{"formula": "HfTiPt2Se8 (hafnium titanium platinum selenide)", "case": "Nb_Pt (site 1 of 2) in a sheet, substituted fraction x = 1/4", "xc": "r2SCAN meta-GGA", "ionization potential [eV]": 5.4}